Calculated properties

With r2SCAN+rVV10, we obtain for As₂OSr₄(103) (I4/mmm) (top layer a half-occupied layer of Sr, then As, from the bulk band edges) an ionization potential of 2.12 eV. With HSE06 hybrid DFT, we obtain for AlBa₂S₄(100) (P1̄) (top layer S, then AlS, from the bulk band edges) an ionization potential of 5.25 eV. Calculations on AgInSSe(110) (Cc) (top layer Ag, then Se, from the bulk band edges) with r2SCAN+rVV10 yield an ionization potential of 5.72 eV. Calculations on the (01-18) surface of CdGaSbS (R3m) (ending in CdS over GaSb, from the bulk band edges) with r2SCAN+rVV10 yield an ionization potential of 5.01 eV. With r2SCAN meta-GGA, we obtain for the (001) surface of La3Y13O24 (C2) (ending in YO2 over Y2O, YO2 and O, from the bulk band edges) an ionization potential of 5.13 eV. Calculations on the (121) surface of Ca3SiO (Imma) (ending in 2 Ca over Ca, from the bulk band edges) with r2SCAN meta-GGA (remark: The ionisation energy lies outside the usual range, so it may be wrong) yield an ionization potential of 1.63 eV. Calculations on the (110) surface of Na2SrMg(PO4)2 (C2/c) (ending in O (out of NaPO2) over O, NaPO, NaPO (out of NaPO2) and O, from the bulk band edges) with HSE06 hybrid DFT yield an ionization potential of 8.04 eV. Calculations on the (100) surface of alpha-KHF2 (I4/mcm) (ending in F over KH, from the bulk band edges) with r2SCAN meta-GGA yield an ionization potential of 8.71 eV. Calculations on Na₂O₁₀Te₂U(201̄) (C2/m) (top layer O, then Na, from the bulk band edges) with r2SCAN meta-GGA yield an ionization potential of 7.59 eV. Calculations on the (110) surface of LaMoO4 (Cmcm) (ending in 2 O over Mo, from the bulk band edges) with r2SCAN+U yield an ionization potential of 5.22 eV. Calculations on aluminum orthovanadate(001) (C2/m) (top layer 2 O, then Al, from the bulk band edges) with r2SCAN meta-GGA yield an ionization potential of 7.57 eV. Calculations on BST 50/50(001) (P4/mmm) (top layer TiO₂, then SrO, from the bulk band edges) with r2SCAN meta-GGA yield an ionization potential of 6.62 eV.